DFT results

* intermetallic ZrCu2Zn (space group Fm-3m), H_i: DFT (r2SCAN) binding energy for single-H insertion -0.07 eV, ΔV_rel(H_i) 3.0 Å^3, total magnetic moment of the cell with one extra H atom relative to the pristine cell 0.00 Bohr magnetons
* vaterite-type YBO3 (space group C2/c), H_i: DFT (r2SCAN) binding energy for single-H insertion -2.37 eV, ΔV_rel(H_i) 1.2 Å^3, total magnetic moment of the cell with one extra H atom relative to the pristine cell 1 Bohr magnetons